First-principles data

At the r²SCAN level, Ti3CAsN (P-3m1, #164) shows an Im ε_inter at ħω = 3 eV of 12 and an Im ε_inter at ħω = 5 eV of 8.6.
At the r²SCAN level, LaY4Rh5 (P4/mmm, #123) shows an Im ε_inter at ħω = 3 eV of 11 and an Im ε_inter at ħω = 5 eV of 9.3.